Calculated properties

Task: estimate the PBEsol result for CaFeGe₂Pd [#119] (remark: not the ground state).
Answer: calculated band gap 0.0 eV

Q: What does HSE06 give for As₂C₃Ta₅ [#166]?
A: The calculated band gap is 0.0 eV.

Task: estimate the HSE06+D3(BJ) result for PtSn2Ta2S10 [P-3m1].
Answer: calculated band gap 0.0 eV

Task: estimate the HSE06 result for AsB₄P₃ [#156].
Answer: calculated band gap 1.7 eV